DFT results

| Formula | System | Method | Remark | Surface stress along the cell's 6.73 Å edge (positive if tensile) [N/m] | Surface stress perpendicular to the cell's 6.73 Å edge (positive if tensile) [N/m] | Magnitude of the shear surface stress along the cell's 6.73 Å edge [N/m] |
|---|---|---|---|---|---|---|
| slab model of the monoclinic Hf0.5Zr0.5O2 (-111) surface (P21/c, free-standing, 8 cation layers) | interleaved Hf and Zr atomic planes, adsorbate-free | r2SCAN+rVV10 | not checked against measurements | 3.78 | 2.27 | 0.13 |